Computed values

rev-vdW-DF2 run on reaction Rh(CH2CHCHCH2)(Cp)* → Rh(Cp)* + CH2CHCHCH2* on Rh(211) precovered with 1.7 (Cp) per nm², 1.78 nm² cell (remark: the layer rearranges into a higher form than its reference, and a lower one may exist; the search may have missed a lower arrangement of the layer) finished: Rh–C distance in the transition state, breaking bond = 2.40 Å, magnitude of the imaginary vibrational wavenumber at the saddle point, slab kept rigid = 316 cm^-1, total net Bader charge of the adsorbed species in the TS geometry = -0.38 e, ZPE correction to the forward barrier = -0.04 eV
r²SCAN+rVV10 run on perovskite BaTiO3 with 2 N for O and 1 O vacancy in 8 formula units, lowest arrangement found, stress-free, space group P1, pseudocubic axes a ≤ b ≤ c (remark: not checked against measurements) finished: a-axis length = 3.971 Å, b-axis length = 4.027 Å, unit-cell dimension c = 4.058 Å, cell volume per formula unit = 64.89 Å3, average bond angle at anions shared by neighboring octahedra = 170.8 deg, maximum deviation from 90° of the angles between lattice vectors = 0.2 deg
HSE06 on r²SCAN geometries run on amorphous 1:3:6 indium-gallium-zinc oxide, Ga atom (bonded to 4 O; 3.61 Å from the defect) at interstitial H (charge +1; as a hydroxyl; nearest metals Ga at 2.5 Å, Zn at 2.6 Å, In at 3.0 Å, Zn at 3.0 Å and Zn at 3.1 Å) (remark: such values missed their lab check; a learned potential made the glass) finished: ⁷¹Ga quadrupole coupling constant (C_Q) = 18.5 MHz
r²SCAN+rVV10//rev-vdW-DF2 run on SiH3N(CH3)2 adsorbed on Si-terminated IrSi(011) (axes b < a < c) precovered with 2.5 CH2CHCH2 per nm², 1.57 nm² cell (remark: the same calculation in rev-vdW-DF2 missed its lab check on clean surfaces; the layer rearranges into a higher form than its reference, and a lower one may exist; it may split as it lands; a pose with a barely broken bond is lower; an adsorbed state may be short-lived) finished: adsorption energy relative to that on the clean surface (positive = destabilized) = 1.22 eV
r2SCAN meta-GGA run on a-InGaO (In:Ga = 1:1), Ga atom (neighbours O at 1.81, 1.83, 1.83 and 1.84 Å; nearest metal Ga at 3.10 Å; 2.43 Å from the defect) at interstitial H (charge +1; as a hydroxyl; nearest metals Ga at 2.4 Å, Ga at 2.5 Å, In at 2.6 Å, In at 2.6 Å and In at 2.7 Å) (remark: not checked against measurements; a learned potential made the glass; without the cell's charged background, about 0.2 eV higher per unit of positive charge; with the core hole its sign may differ) finished: ΔEB(Ga 1s, initial state) with respect to the pristine-film Ga average = 0.15 eV, initial-state ΔBE(Ga 1s) vs. the same atom without the defect = 0.25 eV
PBEsol on r²SCAN geometries run on TaSi2 (tantalum disilicide) (P6222), Sc on the Si site (remark: not checked against measurements) finished: heat of solution of scandium (references: bulk Sc and bulk Si) = 1.50 eV
r2SCAN meta-GGA run on MoP (molybdenum monophosphide) (P-6m2), WC-type structure, in tension along [0001], other stresses relaxed (remark: past the first instability in r2SCAN) finished: transverse strain perpendicular to the loading direction and to [2-1-10] at 32.5% tensile strain = -10.4 %, transverse strain perpendicular to the loading direction and to [2-1-10] at 35% tensile strain = -10.9 %, transverse strain perpendicular to the loading direction and to [2-1-10] at 37.5% tensile strain = -11.5 %, transverse strain perpendicular to the loading direction and to [2-1-10] at 40% tensile strain = -12.1 %, transverse strain perpendicular to the loading direction and to [2-1-10] at 42.5% tensile strain = -12.6 %
ωB97M-V//ωB97X-D3(BJ) run on gaseous Cu(allyl), name: (allyl)copper (remark: not checked against measurements) finished: EA (adiabatic) = 0.58 eV, anion vertical detachment energy = 0.62 eV
rev-vdW-DF2//r²SCAN+rVV10 run on α-cristobalite SiO2(101) with 4.9 single silanols per nm², reaction O-Zr(C5H5)(NMe2)2* + O3 → O-Zr(C5H5)(NMe2)(NMeCH2-OOOH)* (oxidant's insertion; following O-H* + ZrCp(NMe2)3 → O-Zr(C5H5)(NMe2)2* + HNMe2; the grafted Zr is bonded to one O of the surface), 1.63 nm² cell (remark: not checked against measurements; a higher saddle may lie on the way; a lower path may exist; an electron probably moves on adsorption; one determinant describes ozone poorly; the surface has already gained unpaired spins) finished: activation barrier from the adsorbed state = 0.19 eV, overall reaction barrier, maximum energy rise from any state to a subsequent state = 0.19 eV
HSE06 hybrid DFT run on Ti_Si point defect near the interface of SiO2 on Si3N4, 1.1 Å into the amorphous SiO2 from interface 2, at a site bonded to 1 N + 3 O (remark: one site in one model) finished: net spin polarization N↑ − N↓ in charge state 0 = 0.00 μ_B, shortest bond length of the Ti atom, to O, charge state 0 = 1.758 Å, intrinsic atomic orbital (IAO) partial charge of Ti in charge state 0 = 1.54 e
RPBE run on oxygen vacancy near the interface between a HfO2/SiO2 stack and Si0.75Ge0.25(001) strained to the silicon lattice, 1.2 Å into the amorphous SiO2 from interface 1, the upper (001) face of Si0.75Ge0.25 against SiO2, total charge 0, reaction: Si-Si + HF → Si-F + H-Si (remark: one path at one site in one model; may include a change elsewhere in the stack; not checked against measurements) finished: IS energy referenced to the separated reactants, neutral site and gas-phase HF = 0.08 eV, transition-state energy relative to the isolated neutral site and gas-phase HF = 1.27 eV, relative energy of the final state (zero: separated neutral site and HF gas molecule) = -1.27 eV
PBEsol on HSE06 geometries run on wurtzite aluminium nitride, Li on the Al site, charge +1, spin 3/2, about C3v symmetry, nucleus: Li with 4 N at 2.01 to 2.10 Å, part of the defect, 2.09 Å from the atom with the most spin finished: ⁷Li isotropic hyperfine coupling constant = -5.56 MHz, anisotropic ⁷Li hyperfine constant b (A∥ = a + 2b) = -0.61 MHz, e²qQ/h for ⁷Li = 0.06 MHz, N↑ − N↓ in the atom's Voronoi cell = 0.104 electrons
PW6B95-D3(BJ)//ωB97X-D3(BJ) run on pre-reactive complex for the protonolysis reaction Ru(CH3O)F4 + CH3OH → Ru(CH3O)2F3 + HF in the gas phase, quartet (remark: not checked against measurements) finished: H − H(separated reactants) at 298 K = -123.9 kJ mol⁻¹
PBEsol ΔSCF on r²SCAN+rVV10 geometries run on clean monoclinic ZrO2(-111) surface, Si atom (bonded to 2 H and 2 N, and to O of the surface) of intact adsorbed SiH2(NEt2)2, coverage 0.75 per nm² (remark: not checked against measurements) finished: Si 2p3/2 BE shift relative to Si with 2 H and 2 N neighbors in free SiH2(NEt2)2 molecules = -0.14 eV
r²SCAN+rVV10 on r²SCAN geometries run on initially bare W(110), then modified (added H: 3.5 per nm²), recoil ejection of W from the surface, kick along the outward normal to the W atom, which has 10 W-W and 1 W-H bonds to the surface and lies 1.06 Å below the highest atom, 0.85 nm² cell at 0 K (remark: the same calculation in r2SCAN missed its lab check on differences between elements' cohesive energies; the free atom's calculated spin isn't the real one's) finished: energy required to fully detach neutral W without re-optimisation of any atomic positions = 10.46 eV
LAK with a full core hole on r²SCAN geometries run on low-density amorphous structure of InGaZnO4 at 5.53 grams per cubic centimetre, O atom (neighbours Ga at 1.82 Å (which has 4 O), Ga at 1.84 Å (4 O), Zn at 1.97 Å (3 O); 2.66 Å from the defect) at an O vacancy (charge 0; the missing O was bonded to 2 Ga and 2 Zn; nearest metals Ga at 1.2 Å, Zn at 1.8 Å, Zn at 1.9 Å, Ga at 2.6 Å and Ga at 2.9 Å), 1 eV broadening, energy scale calibrated to ZnO's measured peak (remark: not checked against measurements; a learned potential made the glass) finished: O K-edge absorption intensity at the top of peak 1 of 2 (as a cross section) = 0.90 Mb, absolute height of the 2nd of 2 peaks in the oxygen K-edge absorption spectrum = 1.24 Mb